CCSD(T)//ωB97X-D3(BJ) run on gas-phase electron-impact dissociative ionization e + SiCl2Br → SiClBr⁺ + Cl + 2e (remark: not checked against measurements) finished: 0 K thermochemical limit for the reaction = 12.22 eV